DFT results

With r2SCAN+rVV10, we obtain for aluminum in an interstitial position in ordered GeSe0.25S0.75 in P-1 (an ordered alloy) a nearest-neighbour distance dNN of Al (neighbour: S), charge +3 of 2.25 angstrom, a nearest-neighbour distance dNN of Al (neighbour: S), charge +2 of 2.23 angstrom and a nearest-neighbour distance dNN of Al (neighbour: S), charge +1 of 2.23 angstrom.

With DD-RSH-CAM, we obtain for Al on Sb's site in stibnite Sb2S3 in Pnma (on the 4c site with 5 S neighbours at a mean 2.70 Å) a nearest-neighbour distance dNN of Al (neighbour: S), charge 0 of 2.24 angstrom, a Δr(Al) from the lattice site, q = 0 of 0.65 angstrom, a nearest-neighbour distance dNN of Al (neighbour: S), charge -2 of 2.33 angstrom and a Δr(Al) from the lattice site, q = -2 of 0.32 angstrom.